DFT results

Compound & Space group & Case & Theory & Remark & Formation enthalpy [eV] \\
\hline
TiMo$_2$NbC$_4$ & P-1 & neutral $\mathrm{Nb_{Mo}}$, 32-atom cell, from the pure elements & r2SCAN & - & -1.3 \\
IrCo3Ag3Cu & P-4m2 & neutral Ag-on-Ir antisite, 32-atom cell, from the pure elements & PET-OMat-S (machine-learned potential) & - & -0.7 \\
SrRhAuGa$_2$ & P4/nmm & neutral $\mathrm{Va_{Sr}}$, 30-atom cell, from the pure elements & r2SCAN & - & 3.7 \\
Ca$_9$Bi$_3$N$_2$ & P-3m1 & neutral $\mathrm{Va_{Ca}}$ (13-fold site), 28-atom cell, from the pure elements & r²SCAN+SOC & doubtful: it includes the strain energy of another functional's geometry & 0.3 \\
Ti$_2$Si$_2$MoC$_5$ & R3m & neutral $\mathrm{Va_{C}}$ (next to 1 Mo and 3 Si), 40-atom cell, from the pure elements & mBEEF & doubtful: it includes the strain energy of another functional's geometry & 1.6 \\
Y$_6$SbTe$_3$S$_2$ & C2/m & neutral $\mathrm{Va_{Y}}$ (site 1 of 2), 36-atom cell, from the pure elements & LDA & doubtful: it includes the strain energy of another functional's geometry & 1.9 \\
CaMg$_4$Ir & Pmma & neutral $\mathrm{Va_{Ir}}$, 24-atom cell, from the pure elements & mBEEF & doubtful: it includes the strain energy of another functional's geometry & 1.8 \\
V2Cr2GaSe8 & Imm2 & neutral Cr vacancy, 26-atom cell, from the pure elements & r2SCAN & - & 3.4 \\
Ge7SSe2Te4 & Cm & neutral Ge-on-Te antisite (site 4 of 4), 42-atom cell, from the pure elements & rVV10 & doubtful: it includes the strain energy of another functional's geometry & 1.3 \\
Fe$_2$IrCo$_2$NiGa$_2$ & P-4m2 & neutral $\mathrm{Ni_{Ga}}$, 32-atom cell, from the pure elements & PBEsol & - & 1.0 \\
SrLaRu$_2$Si$_2$ & P4mm & neutral $\mathrm{Va_{Ru}}$, 24-atom cell, from the pure elements & SG4 & - & 2.3 \\
Pt$_3$Pd$_{13}$ & Amm2 & neutral $\mathrm{Va_{Pd}}$ (site 4 of 7), 32-atom cell, Pd-rich & MACE-MPA-0 (machine-learned potential) & - & 1.3 \\